- 4H-carborundum [P6_3mc, no. 186], substitutional silver impurity at the silicon site, 4H polytype, charge +1, spin 1, on the hexagonal site of Si, about C1 symmetry, nucleus: C with 3 Si at 1.85 to 1.86 Å and 1 Ag at 2.15 Å, with the most spin, mean of 2 alike: HSE06 smallest-magnitude principal value of the ¹³C hyperfine tensor 0.56 MHz, intermediate-magnitude principal value of the ¹³C hyperfine tensor 3.13 MHz, principal ¹³C hyperfine coupling constant of largest magnitude 63.3 MHz, part of the ¹³C hyperfine constant a_iso due to core-electron spin polarization -24.8 MHz
- zinc-blende InP [F-43m], C on P's site next to Cd on In's site, charge -1, spin 1/2, about C3v symmetry, nucleus: C with 3 In at 2.23 Å, part of the defect and with the most spin: HSE06 smallest-magnitude principal value of the ¹³C hyperfine tensor 21.9 MHz, intermediate-magnitude principal value of the ¹³C hyperfine tensor 21.9 MHz, principal ¹³C hyperfine coupling constant of largest magnitude 180 MHz, part of the ¹³C hyperfine constant a_iso due to core-electron spin polarization -64.7 MHz
- hafnium zirconate (HfZrO4) [Pc, no. 7], complex of a substitutional nitrogen impurity at the oxygen site and a substitutional carbon impurity at the oxygen site, polar orthorhombic phase, Hf and Zr in alternate (001) planes, charge 0, spin 1/2, on the O site with 2 Hf and 2 Zr at a mean 2.19 Å and the O site with 2 Hf and 2 Zr at a mean 2.19 Å, about C1 symmetry, nucleus: C with 1 N at 1.43 Å, 2 Zr at 2.19 to 2.20 Å and 2 Hf at 2.38 to 2.60 Å, part of the defect and with the most spin: HSE06 smallest-magnitude principal value of the ¹³C hyperfine tensor -6.26 MHz, intermediate-magnitude principal value of the ¹³C hyperfine tensor -8.88 MHz, principal ¹³C hyperfine coupling constant of largest magnitude 142 MHz, part of the ¹³C hyperfine constant a_iso due to core-electron spin polarization -57.6 MHz
- carbon (C) [Fd-3m, no. 227], cobalt substitutional, charge -1, spin 1, about C3v symmetry, nucleus: C with 4 C at 1.54 to 1.56 Å, 2.94 Å from the atom with the most spin, mean of 3 alike: HSE06 smallest-magnitude principal value of the ¹³C hyperfine tensor 3.84 MHz, intermediate-magnitude principal value of the ¹³C hyperfine tensor 4.70 MHz, principal ¹³C hyperfine coupling constant of largest magnitude 5.85 MHz, part of the ¹³C hyperfine constant a_iso due to core-electron spin polarization -0.58 MHz